DFT results

gaseous Mo(NtBu)(OH) (name: (tert-butylimido)(hydroxo)molybdenum) was studied in ωB97M-V//ωB97X-D3(BJ) (remark: not checked against measurements), where its vertical ionization energy equals 7.39 eV, its adiabatic ionization energy equals 6.98 eV, its vertical electron affinity equals 0.89 eV, its adiabatic electron affinity equals 0.97 eV and its anion vertical detachment energy equals 0.98 eV.

gaseous Ga(OH2) (name: aquagallium) was studied in B2GP-PLYP-D3(BJ)//ωB97X-D3(BJ) (remark: not checked against measurements), where its vertical ionization energy equals 5.17 eV, its adiabatic ionization energy equals 5.08 eV, its adiabatic electron affinity (the anion is in loosely held pieces) equals 0.37 eV and its anion vertical detachment energy (the anion is in loosely held pieces) equals 0.54 eV.

Within B2GP-PLYP-D3(BJ)//ωB97X-D3(BJ), gaseous HfF3(OH) (name: trifluoro(hydroxo)hafnium) (remark: not checked against measurements) is found to have a vertical ionization energy of 12.99 eV, an adiabatic ionization energy of 12.03 eV, an adiabatic electron affinity of 0.03 eV and an anion vertical detachment energy of 1.81 eV.

gaseous RuH2Cl2 (name: dichlorodihydridoruthenium) was studied in B2GP-PLYP-D3(BJ)//ωB97X-D3(BJ) (remark: not checked against measurements), where its vertical ionization energy equals 9.97 eV, its adiabatic ionization energy (the cation is rearranged) equals 9.14 eV, its vertical electron affinity equals 2.40 eV, its adiabatic electron affinity equals 2.65 eV and its anion vertical detachment energy equals 2.92 eV.

gaseous MoOI2 (name: diiodooxomolybdenum) was studied in PBE0-D3(BJ)//ωB97X-D3(BJ) (remark: not checked against measurements), where its vertical ionization energy equals 8.66 eV, its adiabatic ionization energy equals 8.60 eV and its adiabatic electron affinity equals 2.19 eV.

gaseous InEt2 (name: diethylindium) was studied in CCSD(T)//ωB97X-D3(BJ) (remark: not checked against measurements), where its vertical ionization energy equals 6.57 eV, its adiabatic ionization energy equals 5.70 eV, its vertical electron affinity equals 0.92 eV, its adiabatic electron affinity equals 1.35 eV and its anion vertical detachment energy equals 1.55 eV.

gaseous SbCl3(PH3) (name: trichloro(phosphine)antimony) was studied in B2GP-PLYP-D3(BJ)//ωB97X-D3(BJ) (remark: not checked against measurements), where its vertical ionization energy equals 9.74 eV, its vertical electron affinity equals 0.29 eV, its adiabatic electron affinity (the anion is in loosely held pieces) equals 1.77 eV and its anion vertical detachment energy (the anion is in loosely held pieces) equals 3.63 eV.

Within PBE0-D3(BJ)//ωB97X-D3(BJ), gaseous Fe(CO) (name: carbonyliron) (remark: not checked against measurements; a ground state's spin is unsure; the neutral has a lower form) is found to have a vertical ionization energy of 6.69 eV, a vertical electron affinity of 0.74 eV and an adiabatic electron affinity of 0.84 eV.

Within ωB97M-V//ωB97X-D3(BJ), gaseous AsHI (name: hydridoiodoarsenic) (remark: not checked against measurements) is found to have a vertical ionization energy of 8.56 eV, an adiabatic ionization energy of 8.51 eV and an adiabatic electron affinity of 1.73 eV.

Within B2GP-PLYP-D3(BJ)//ωB97X-D3(BJ), gaseous GeMe3(OtBu) (name: (tert-butoxy)trimethylgermane) (remark: not checked against measurements) is found to have a vertical ionization energy of 9.20 eV and an adiabatic ionization energy of 8.67 eV.

gaseous RuH2(CO)4 (name: tetracarbonyldihydridoruthenium) was studied in PBE0-D3(BJ)//ωB97X-D3(BJ) (remark: not checked against measurements), where its vertical ionization energy equals 9.82 eV, its adiabatic ionization energy (the cation is rearranged) equals 8.11 eV, its adiabatic electron affinity equals 0.42 eV and its anion vertical detachment energy equals 1.60 eV.

Within r2SCAN-D4//ωB97X-D3(BJ), gaseous [AlMe2Cl]2 (name: chlorodimethylaluminium dimer) (remark: this method's mean absolute error is over its lab check's limit) is found to have a vertical ionization energy of 8.81 eV.